Within DFT-PBEsol, adsorbed atomic O on the (111) surface of Pt (Fm-3m) (unreconstructed, with the B step (close-packed, with a triangular microfacet), on the vicinal (332) surface with terraces 12.8 Å wide, one O per 8.3 Å of step, with O at the step, in an fcc hollow, bonded to 2 Pt of the terrace and 1 Pt of the step's foot) (remark: not checked against measurements; on a coarse k-mesh; may be a saddle) is found to have a site energy referenced to the most favourable position at the step of 0.60 eV.
Within rev-vdW-DF2, Ru(cyclo[CH2CHCHCHCHCH])(CO)3 adsorbed on Ru(0001) precovered with 7.5 CO per nm² (lateral cell area: 1.59 nm²) is found to have a nearest-neighbour distance from adsorbate Ru to surface Ru of 2.70 Å, a minimum adsorbate–surface C–Ru distance of 2.02 Å, a minimum adsorbate–surface O–Ru distance of 2.21 Å, a longest ruthenium-carbon bond length in the adsorbate of 2.37 Å, a longest intra-adsorbate C-C bond length of 1.51 Å and a longest carbon-oxygen bond length in the adsorbate of 1.25 Å.
gaseous Ir(C4H6) (name: (butadiene)iridium) was studied in r2SCAN-D4//ωB97X-D3(BJ) (remark: not checked against measurements), where its vertical ionization energy equals 6.65 eV, its adiabatic IP equals 6.42 eV, its electron affinity at the fixed neutral geometry equals 0.58 eV, its electron affinity (adiabatic) equals 1.07 eV and its vertical electron detachment energy of the anion equals 1.15 eV.
Within DD-RSH-CAM, interstitial Ti (Ti_i) in monoclinic ZrO2 (remark: a lower state may be missing; less sure for a partly filled d or f shell; a charge may not be stable; this method missed its lab check) is found to have a (+1/0) level relative to the valence band maximum of 5.43 eV, a (+1/0) level's depth below the conduction band minimum of 0.86 eV, a (0/−1) level relative to the valence band maximum of 5.50 eV and a (0/−1) level's depth below the conduction band minimum of 0.79 eV.
Zn/Hf co-substituted wurtzite AlN with cation-site fractions of 25% Zn and 25% Hf (unstressed, disorder represented by a single Al24Zn12Hf12N48 quasirandom cell) was studied in DFT-r2SCAN (remark: the same calculation in r2SCAN+rVV10 missed its lab check), where its squared thickness-mode coupling factor k_t² equals 20.8 %.
Antisite O on the N sublattice (O_N) in N2 O1 Si2 (Cmc21) (charge -2, spin 1/2, about C1 symmetry, nucleus: Si with 2 O at 1.66 to 1.78 Å and 2 N at 1.80 to 1.82 Å, with the most spin) was studied in DFT-HSE06 (remark: this charge is never the stable one; the isotropic part lacks core polarization), where its isotropic part of the ²⁹Si hyperfine tensor equals -539 MHz and its ²⁹Si dipolar hyperfine coupling T (A∥ = a_iso + 2T) equals -28.7 MHz.
Within r2SCAN with a full core hole, a hydroxyl's O at interstitial H (charge +1) in amorphous 2:1:1 indium-gallium-zinc oxide (remark: such values missed their lab check; a learned potential made the glass; some sites aren't minima in HSE06; some sites include a lasting rearrangement of the glass) is found to have an O K-edge absorption centroid (528–548 eV, 1 eV broadening, calibrated to the measured ZnO peak, maximum over 16 sites) of 540.12 eV, an O K-edge centroid scatter (1σ, 16 sites) of 0.32 eV, an O K-edge onset shift relative to the same atom without the defect, averaged over 16 sites of 1.90 eV, an O K-edge absorption onset shift relative to the same atom without the defect, minimum over 16 sites of 1.46 eV, a highest value over 16 sites of the oxygen K-edge X-ray absorption onset shift, referenced to the same atom without the defect of 2.37 eV and a 1σ spread in the O K-edge onset shift across 16 sites of 0.27 eV.
Within PBE0-D3(BJ)//ωB97X-D3(BJ), the reactant complex of the gas-phase oxidative addition Ni(CO)3 + H2O → NiH(OH)(CO)3 (singlet) (remark: not checked against measurements) is found to have an enthalpy minus the summed enthalpies of the isolated reactants, all at 298 K of -18.3 kJ mol⁻¹.
Co(cyclo[CCHCHCHCH]) adsorbed on Al/Co-terminated CoAl(110) was studied in optB88-vdW//rev-vdW-DF2 (remark: the same calculation in rev-vdW-DF2 missed its lab check), where its formation energy, ΔE_form, using solid Co, CH4 gas and H2 gas as references equals 5.99 eV.
the aqueous cleavage of the Si-O bond of Si(CH3)(OH)2-OH (a cluster model of a low-k organosilicate) by HF2⁻ (3 further explicit waters, etchant at 1 mol/L, associative path) was studied in DLPNO-CCSD(T)/CBS//B3LYP-D4 plus ωB97M-V/SMD solvation (remark: this method missed its lab check), where its ΔG(TS3, Si–O cleavage) vs. separated reactants at 25 °C equals 41.7 kJ mol⁻¹ and its relative Gibbs energy of the post-reaction complex (25 °C, separated reactants as zero) equals 2.5 kJ mol⁻¹.
Within RPBE on r2SCAN geometries, Li incorporated on the Ta sublattice (Li_Ta) in Si2 Ta1 (P6222) (remark: not checked against measurements) is found to have a dissolution energy of Li with elemental bulk Li and Ta as reference states of 2.00 eV.
Within transition-state theory on r2SCAN+rVV10, the reaction [C4H12NSi]H* + Hf(NMe2)4 → [C4H12NSi]Hf(NMe2)3* + HNMe2 (Hf(NMe2)4 = tetrakis(dimethylamido)hafnium) at a full inhibitor layer of bis(dimethylamino)dimethylsilane (bound by SiMe2(NMe2)2 + 2 H* → SiC4H13N* + C2H7N; 2.0 per nm²) on OH-terminated a-WO3 (4.1 OH/nm²) as a model for tungsten native oxide (lateral cell area 1.46 nm², under 10 Pa of gas) (remark: not checked against measurements; one patch of a glass that a learned potential made; other bonds change too; the reference layer relaxed to a lower form; with estimated vibrations) is found to have an activation energy from the local Arrhenius slope for gaseous product desorption at 250 °C of 0.80 eV, a lg(A/s⁻¹), desorption of the gaseous product, T = 250 °C of 17.2 and a log10[k_des(product) (s⁻¹)] at 250 °C of 9.5.
Within r2SCAN with a full core hole, an O atom (neighbours Zn at 1.95 Å (which has 5 O), In at 2.07 Å (5 O), In at 2.08 Å (6 O)) in a-InGaZnO4 (quenched structure 7, no defects, broadening of 1 eV, energy axis shifted so the ZnO peak matches experiment) (remark: such values missed their lab check; a learned potential made the glass) is found to have an oxygen K-edge absorption peak energy (5th of 5 peaks) of 547.1 eV.
Within r2SCAN+rVV10, Fe on Mo's site in 2H-MoS2 (P63/mmc) is found to have a number of singly occupied orbitals in the +1 charge state of 1, a number of singly occupied orbitals in the -1 charge state of 3, a number of singly occupied orbitals in the -2 charge state of 4, a m_loc(Fe), q = +1, PAW-sphere projection of 0.95 μB, a m_loc(Fe), q = -1, PAW-sphere projection of 2.38 μB and a m_loc(Fe), q = -2, PAW-sphere projection of 2.76 μB.
Within r2SCAN+rVV10, the reaction C2H2(g) → C2H2* (addition to dangling bonds; one C atom bonds to each site) at an atom of a step's edge and a top atom bonded to it (bare C and bare Si) on 4H-SiC(0001) with bilayer-height steps and H termination away from the reaction site (lateral cell area of 2.62 nm²) (remark: this method missed its lab check on barriers) is found to have an energy barrier measured from the adsorbed state of 0.05 eV, a TS energy vs. separated reactants of -0.59 eV and a reverse barrier of 2.41 eV.
A C atom (bonded to H, N and C; C-N 1.35 Å, C-C 1.40 Å) of intact adsorbed pyrrole on bare α-Al2O3(0001) (coverage 0.73 per nm²) was studied in HSE06 ΔSCF on r2SCAN+rVV10 geometries, where its carbon 1s ionisation energy referred to the adsorbate-free surface's vacuum level after calibration against a single measured line equals 291.07 eV.
Within r2SCAN on HSE06 geometries, Cu incorporated on the Hf sublattice (Cu_Hf) in baddeleyite-type HfO2 (charge 0, spin 1/2, about C1 symmetry, nucleus: Cu with 4 O at 1.81 to 1.89 Å, part of the defect, 3.06 Å from the atom with the most spin) (remark: not checked against measurements; a lower, rearranged state exists) is found to have a ⁶³Cu quadrupole coupling constant C_Q of 82.0 MHz.
Within r2SCAN ΔSCF on r2SCAN+rVV10 geometries, a C atom (in C4H10AlO; bonded to 3 H and C; one of 2 alike) of reacted AlMe2(OiPr) (split into C4H10AlO (on Si) and CH3 (on Si)) on bare Si(100) in the p(2×2) buckled-dimer reconstruction (adsorbed at a surface density of 0.85 × 10¹⁴ per cm²) (remark: not checked against measurements; other products may be lower) is found to have a C 1s XPS chemical shift vs. C bonded to 3 H and one C in gaseous Me2Al(OiPr) of 0.13 eV, an initial-state part of the C 1s shift (relative to C bonded to 3 H and C in gaseous AlMe2(OiPr)) of 1.68 eV and a final-state (screening) part of the C 1s shift (relative to C bonded to 3 H and C in gaseous AlMe2(OiPr)) of -1.55 eV.
Within ωB97M-V//ωB97X-D3(BJ), the breakup of the free W(CF3)Cl5⁻ ion into separated WCl5 and CF3⁻ fragments (remark: not checked against measurements; far from the other functionals) is found to have a fragmentation energy at 0 K of 3.45 eV.
Within r2SCAN+rVV10, a shorted capacitor of polar (Pca21) Hf0.5Zr0.5O2 (001) between Cu(001) electrodes (8 cation planes thick, ordered alloy, fcc Cu strained to fit the film, abrupt single-domain model, polarization counted from cubic fluorite, at the interface that the polarization points away from) (remark: not checked against measurements) is found to have a 2D density of O(film)···Cu(electrode) close contacts of 15.1 per nm², a minimum O(film)–Cu(electrode) interatomic distance d_min of 1.97 Å, an average O(film)–Cu(electrode) contact distance of 1.98 Å, a 2D density of Zr(film)···Cu(electrode) close contacts of 7.6 per nm², a minimum Zr(film)–Cu(electrode) interatomic distance d_min of 3.04 Å and an average Zr(film)–Cu(electrode) contact distance of 3.05 Å.
the intermediate in the aqueous cleavage of the Si-O bond of Si(OSiH3)2Cl-OSiH3 (a cluster model of SiO2) by acid hydrolysis with H3O⁺ (3 further explicit waters, etchant at 1 mol/L, associative path; at this point: adduct) was studied in ωB97M-V/SMD//B3LYP-D4, where its Si(central)–O(leaving) Wiberg index equals 0.67, its IAO atomic charge at the Si centre equals 1.78 e and its IAO charge q(O) of the leaving atom equals -0.99 e.
Within r2SCAN+rVV10, a surface Ta atom (bonded to H and 10 Ta; level with the adsorbate-free surface's top heavy atom; one of 2 alike) beside reacted H2O (split into OH (on Ta) and H (on Ta)) on bare (110)-oriented tantalum surface (adsorbed at a surface density of 0.81 × 10¹⁴ per cm²) (remark: other products may be lower) is found to have a length of the Ta–H bond of 2.04 Å, a smallest bonded Ta–Ta distance of 2.78 Å and a largest bonded Ta–Ta distance of 3.33 Å.
Within rev-vdW-DF2, single Au atom on freestanding 1H-NbS2 monolayer with one S vacancy in the top S layer (adsorption minimum, atom coming from beneath the sheet) (remark: the same calculation in r2SCAN+rVV10 missed its lab check) is found to have a height above the mid-plane of the sheet of -1.85 Å.
Ge incorporated on the La sublattice (Ge_La) in cubic La2O3 (Ia-3) (8a site, CN = 6 (O), d_avg = 2.45 Å) was studied in DFT-r2SCAN, where its Q_Bader(Ge), q = +1 equals 2.36 e and its Q_Bader(Ge), q = -1 equals 1.24 e.